Simulation summary

Calculations on a Ga atom (bonded to 5 O; 3.14 Å from the defect) at an O vacancy holding one H (charge -1; as H on metal; the missing O was bonded to 2 Ga and 1 Zn; nearest metals Ga at 1.3 Å, Ga at 1.7 Å, Zn at 2.1 Å, Ga at 3.0 Å and Ga at 3.5 Å) in amorphous multicomponent oxide with In, Ga and Zn cations in a mole ratio of 1:4:1 with DFT-r2SCAN (remark: not checked against measurements; a learned potential made the glass; metals trap two of the electrons, and in HSE06 such forms are almost never as stable as charge +1; without the cell's charged background, about 0.2 eV higher per unit of positive charge; with the core hole its sign may differ) yield an initial-state ΔBE(Ga 1s) vs. the Ga mean in the defect-free film of 0.29 eV and an initial-state contribution to the Ga 1s binding energy shift, referenced to the same atom with no defect present of 0.42 eV.

With DFT-r2SCAN, we obtain for a Ga atom (bonded to 4 O; to 5 O without the defect; 2.49 Å from the defect) at an O vacancy holding one H (charge +1; as H on metal; the missing O was bonded to 2 Ga and 1 Zn; nearest metals Ga at 1.9 Å, Zn at 2.0 Å, Ga at 2.5 Å, Ga at 2.5 Å and Zn at 3.5 Å) in amorphous gallium zinc oxide with an atomic Ga:Zn ratio of 2:1 (remark: not checked against measurements; a learned potential made the glass; includes a lasting rearrangement of the glass; without the cell's charged background, about 0.2 eV higher per unit of positive charge; with the core hole its sign may differ) an initial-state ΔBE(Ga 1s) vs. the Ga mean in the defect-free film of 0.34 eV and an initial-state contribution to the Ga 1s binding energy shift, referenced to the same atom with no defect present of 0.44 eV.